Simulation summary

DFT-PBEsol predicts that Th2BiO2I (P4mm) (remark: without LO-TO splitting) has a top optical phonon of 385 cm⁻¹. rigid-ion Morse (force field) gives SnMg2SiO6 (R3, No. 146) (remark: without LO-TO splitting) a top optical phonon of 830 cm⁻¹.